Calculations on a surface Co atom (bonded to 9 Co, and to O of the adsorbate; 0.1 Å above the adsorbate-free surface's top heavy atom) beside the adsorbed product of the step OMe* → H2C=O* + H* (earlier: OMe is adsorbed alone) on pristine cobalt (0001) substrate (at a coverage of 1.19/nm²) with r2SCAN+rVV10 (remark: the product may have lower forms) yield a shortest Co-Co bond distance of 2.42 Å, a d_max(Co–Co) of 2.56 Å and a cobalt–oxygen bond distance to the adsorbate of 1.99 Å.